With r2SCAN meta-GGA, we obtain for an ordered alloy with Al on 1 of 8 Ga sites in GaN in P63mc (wurtzite structure, neutral Ga7AlN8 cell of symmetry P3m1, in tension along [0001], other stresses relaxed) a lateral strain ε_lat parallel to [2-1-10] at 1% axial extension of -0.2 %, a lateral strain ε_lat parallel to [2-1-10] at 2.5% axial extension of -0.4 %, a lateral strain ε_lat parallel to [2-1-10] at 5% axial extension of -0.8 %, a lateral strain ε_lat parallel to [2-1-10] at 7.5% axial extension of -1.0 %, a lateral strain ε_lat parallel to [2-1-10] at 10% axial extension of -1.2 % and a lateral strain ε_lat parallel to [2-1-10] at 12.5% axial extension of -1.3 %.

Calculations on an ordered alloy with Bi on 1 of 8 N sites in AlN in P63mc (wurtzite structure, neutral Al8N7Bi cell of symmetry P3m1, in tension along [0001], other stresses relaxed) with r2SCAN meta-GGA yield a transverse strain perpendicular to the loading direction and to [2-1-10] at 10% tensile strain of -1.6 %.

Calculations on an ordered alloy with Be on 1 of 16 Ge sites in Ge in Fd-3m (neutral Ge15Be cell of symmetry R3m, in tension along [111], other stresses relaxed) with r2SCAN meta-GGA yield a lateral strain ε_lat parallel to [1-10] at 15% axial extension of -2.2 %, a lateral strain ε_lat parallel to [1-10] at 17.5% axial extension of -2.3 %, a lateral strain ε_lat parallel to [1-10] at 20% axial extension of -2.5 %, a lateral strain ε_lat parallel to [1-10] at 21.1% axial extension of -2.4 %, a lateral strain ε_lat parallel to [1-10] at 22.5% axial extension of -2.4 % and a lateral strain ε_lat parallel to [1-10] at 25% axial extension of -0.1 %.

Calculations on O2Si in P41212 (α-cristobalite type, uniaxial-stress tension in the [100] direction, remaining stresses relaxed) with r2SCAN meta-GGA yield a lateral strain ε_lat parallel to [010] at 32.5% axial extension of 3.2 %, a lateral strain ε_lat parallel to [010] at 35% axial extension of 3.6 %, a lateral strain ε_lat parallel to [010] at 36.7% axial extension of 4.1 %, a lateral strain ε_lat parallel to [010] at 37.1% axial extension of 4.2 %, a lateral strain ε_lat parallel to [010] at 37.5% axial extension of 4.3 % and a lateral strain ε_lat parallel to [010] at 38.1% axial extension of 4.3 %.

Calculations on SZn in F-43m (tensile loading in the [100] direction, uniaxial stress state) with r2SCAN meta-GGA yield a transverse strain perpendicular to the loading direction and to [010] at 30% tensile strain of -7.2 %.

Calculations on NZr in Fm-3m (under uniaxial compression along [100], all other stress components relaxed) with r2SCAN meta-GGA (remark: past the first instability in r2SCAN) yield a lateral strain normal to both the load axis and [010] at 14% axial compression of 3.2 %, a lateral strain normal to both the load axis and [010] at 16% axial compression of 3.9 %, a lateral strain normal to both the load axis and [010] at 18% axial compression of 4.8 %, a lateral strain normal to both the load axis and [010] at 20% axial compression of 5.8 %, a lateral strain normal to both the load axis and [010] at 22% axial compression of 7.2 % and a lateral strain normal to both the load axis and [010] at 23% axial compression of 9.0 %.

Calculations on W in Pm-3n (A15-type structure, tensile axis [110], uniaxial stress state) with r2SCAN meta-GGA yield a lateral strain ε_lat parallel to [001] at 1% axial extension of -0.1 %, a lateral strain ε_lat parallel to [001] at 2.5% axial extension of -0.3 %, a lateral strain ε_lat parallel to [001] at 5% axial extension of -0.6 %, a lateral strain ε_lat parallel to [001] at 7.5% axial extension of -0.9 %, a lateral strain ε_lat parallel to [001] at 10% axial extension of -1.3 % and a lateral strain ε_lat parallel to [001] at 12.5% axial extension of -1.7 %.